We ran HSE06 on Na on Hf's site in monoclinic HfO2 [P21/c] (net spin 1 μB at charge -2 and 0 μB at charge -3) (remark: one charge is never the lowest (negative U); such energies were too low in their lab check) and found that its classical (Franck-Condon) emission energy for radiative electron capture at charge -2 is 2.66 eV.